DFT results

Formula & Case & Theory & Remark & Free energy of activation ΔG_act (25 °C, max. rise from reactants or any prior minimum) [kJ mol⁻¹] & Base-10 logarithm of the per-bond Eyring rate in s⁻¹ at 25 °C and an etchant concentration of 1 mol L⁻¹ & log_10 of the per-bond second-order Eyring rate constant (M⁻¹ s⁻¹) at 25 °C in the dilute limit \\
\hline
cleavage of the Si–O bond in Si(OSiH3)(CH3)2-OSiH3, a molecular model of low-k organosilicate glass, by aqueous H3PO4 & 3 more waters included explicitly, 1 mol dm⁻³ etchant, proceeds directly with no adduct & ωB97M-V/SMD//B3LYP-D4 & this method missed its lab check & 94.0 & -3.7 & -3.7 \\